Calculated properties

r²SCAN+rVV10 run on BaSrAu2As2 (barium strontium gold arsenide) [Pnnm], (101) face finished: surface energy = 0.91 J m⁻²
DFT (r2SCAN) run on V3SnC [Pm-3m], (211) surface finished: surface energy = 2.12 J m⁻²
DFT (r2SCAN) run on PbPdSe [P213], (211) surface finished: surface energy = 0.55 J m⁻²
DFT (r2SCAN) run on W3Al8 [C2/m], (112) surface finished: surface energy = 1.88 J m⁻²
DFT (r2SCAN) run on LiLaSe2 (lithium lanthanum selenide) [R-3m], (10-17) face finished: surface energy = 0.37 J m⁻²
DFT (r2SCAN) run on SnAlPtIrHf2Li2 [R3m], (11-20) face finished: surface energy = 1.81 J m⁻²
DFT (r2SCAN) run on NiPd2Ag intermetallic [P4/mmm], (100) face finished: surface energy = 1.55 J m⁻²
DFT (r2SCAN) run on Be15Al4O21 (beryllium aluminum oxide) [Cm], (110) face (remark: may be polar) finished: surface energy = 1.75 J m⁻²
DFT (r2SCAN) run on C40 chromium disilicide [P6222], (11-21) face, spin-paired calculation finished: surface energy = 2.16 J m⁻²
DFT (r2SCAN) run on YNi2 [Cmcm], (010) surface, no spin finished: surface energy = 1.48 J m⁻²
r²SCAN+rVV10 run on BiInS2 (bismuth indium sulfide) [P21/m], (100) face finished: surface energy = 0.38 J m⁻²
r²SCAN+U run on Sr2CrOsO6 (strontium chromium osmium oxide) [R-3], (01-12) face finished: surface energy = 1.63 J m⁻²
r²SCAN+U run on FeNi2SbO6 [R3], (10-17) face finished: surface energy = 1.40 J m⁻²
DFT (r2SCAN) run on BiLa4O4I [Cmmm], (100) face finished: surface energy = 0.76 J m⁻²
r²SCAN+rVV10 run on Cs7Sn7SbSe12 [R3], (3-1-21) surface (remark: perhaps lowered by a distortion) finished: surface energy = 0.19 J m⁻²
DFT (PBEsol) run on chromium germanium carbide MAX phase, (10-10) face finished: surface energy = 1.79 J m⁻²
DFT (r2SCAN) run on TaMn2Ba4SbO11F [I41md], (001) face (remark: may be polar) finished: surface energy = 1.21 J m⁻²
DFT (r2SCAN) run on Ti3MoFe8 intermetallic [R3m], (11-23) face finished: surface energy = 2.68 J m⁻²
r²SCAN+D4 run on La4SbO4I [P2/m], (100) face (remark: may be polar) finished: surface energy = 0.71 J m⁻²
r²SCAN+rVV10 run on CsVSe2 (cesium vanadium selenide) [I-42d], (211) face finished: surface energy = 0.42 J m⁻²
r²SCAN+rVV10 run on MgHgTe2 (magnesium mercury telluride) [I-42d], (102) face finished: surface energy = 0.36 J m⁻²
DFT (r2SCAN) run on Mn2NbSn intermetallic [Fm-3m], (331) face finished: surface energy = 1.46 J m⁻²
r²SCAN+rVV10 run on C26H26O2N10S14 [P-1], (012) face finished: surface energy = 0.16 J m⁻²
DFT (r2SCAN) run on In2Ti2O7 (indium titanium oxide) [C2/m], (20-1) face finished: surface energy = 1.11 J m⁻²